We ran r2SCAN+U on CaYMo2O8 (I-4) and found that its conduction-band density-of-states effective mass is 8.7 m_e, its conduction-band effective DOS at 300 K is 6.5e+20 cm⁻³, its ΔE to next CB (same spin) is 0.02 eV, its m*_DOS,h is 26 m_e, its VB effective density of states at 300 K is 3.3e+21 cm⁻³ and its splitting between the top valence band and the next same-spin band is 2.34 eV.
We ran r2SCAN shifted to the HSE06 gap on GdLu3S6 (P21/m) and found that its index of refraction at 5° to the a-axis for a wavelength of 589 nm is 2.69, its refractive index n_b at 589 nm is 2.73 and its refractive index at 589 nm for light polarized nearly perpendicular to the ab plane is 2.73.
We ran r2SCAN on BeAs₂ (C2/c, No. 15) and found that its E(VB) − E(VB−1) is 0.00 eV.
We ran r2SCAN on Ba2Ir2GaSn3 (Cm) and found that its absorptive part of the interband relative permittivity at 0.5 eV is 52, its absorptive part of the interband relative permittivity at 0.75 eV is 44, its absorptive part of the interband relative permittivity at 1 eV is 22, its absorptive part of the interband relative permittivity at 1.25 eV is 19, its absorptive part of the interband relative permittivity at 1.5 eV is 15 and its absorptive part of the interband relative permittivity at 2 eV is 11.